r²SCAN gives the (20-21) surface of YHf2 (space group P6/mmm) an E_vac − EF of 3.04 eV.
r²SCAN gives an orthorhombic WRe2Fe2CoP3(120) slab (space group Pnma) an E_vac − EF of 4.68 eV.
r²SCAN predicts that the (210) surface of HfCoAs (space group Pnma) (no spin) has an E_vac − EF of 4.14 eV.
r²SCAN gives an orthorhombic YMgO(311) slab (space group Cmce) an E_vac − EF of 3.26 eV.
r²SCAN predicts that the (21-30) surface of BaPt2Au3 (space group P6/mmm) has an E_vac − EF of 3.93 eV.
r²SCAN predicts that an orthorhombic CoAl6(111) slab (space group Cmcm) (spin polarization neglected) has an E_vac − EF of 4.16 eV.
r²SCAN gives an orthorhombic VZn(001) slab (space group Cmme) an E_vac − EF of 4.73 eV.
r²SCAN predicts that a monoclinic Pd16B3(100) slab (space group C2/c) has an E_vac − EF of 4.77 eV.
r²SCAN predicts that an orthorhombic TiGeSi(010) slab (space group Fdd2) has an E_vac − EF of 3.79 eV.
r²SCAN gives a η2-CuAl(31-3) slab an E_vac − EF of 4.66 eV.
r²SCAN predicts that the (113) surface of ZrW2B3 (space group Cmcm) has an E_vac − EF of 4.27 eV.
r²SCAN gives the (102) surface of Sc2AgZn (space group P4/mmm) an E_vac − EF of 3.80 eV.